1. AlGe4 (space group P-1): r2SCAN heat of formation 0.1 eV per atom
2. Ba2HfIrO6 (space group P-3m1): r2SCAN heat of formation -2.8 eV per atom
3. Bi2ZrSnS6 (space group P2_1/m): r2SCAN+rVV10 heat of formation -0.9 eV per atom
4. LaCu3O2(CO3) (space group P2_1/c): r2SCAN+rVV10 heat of formation -1.7 eV per atom
5. La2MnCd2P4 (space group P6_3/mmc): r2SCAN heat of formation -1.0 eV per atom
6. Ca5VP4 (space group P2_1/m): r2SCAN heat of formation -1.1 eV per atom
7. SnGe5Si (space group P2221): r2SCAN heat of formation 0.0 eV per atom
8. Y2CuO4 (space group Cmce): r2SCAN+U heat of formation -3.0 eV per atom
9. LiPaUO6 (space group Pbcn): HSE06 heat of formation -3.3 eV per atom
10. Co2NiGa3 (space group P-3m1): r2SCAN heat of formation -0.2 eV per atom
11. BeB2C2 (space group P63/mmc): r2SCAN heat of formation -0.1 eV per atom
12. ZnWSiN4 (space group Cmcm): r2SCAN heat of formation -0.4 eV per atom